Computed values

With RPBE ΔSCF on r2SCAN+rVV10 geometries, we obtain for an O atom (bonded to H and Si, and to Cu of the surface) of intact adsorbed SiMe3(OH) on adsorbate-free Cu (111) facet (coverage 1.14 per nm²) (remark: its lab check passed, but had no case like this) a core-level O 1s binding energy (from the Fermi level, calibrated to one measured line) of 532.34 eV.
With r²SCAN, we obtain for Ce-substituted Pca2₁ HfO2, 12.5% of cation sites (clamped to the polar phase's (111) plane at -2% biaxial strain, in its own lowest orientation, one quasi-random Hf28Ce4O64 cell) (remark: not checked against measurements) a shortest edge of the pseudocubic cell of 5.064 Å, a middle edge of the pseudocubic cell of 5.092 Å and a longest edge of the pseudocubic cell of 5.239 Å.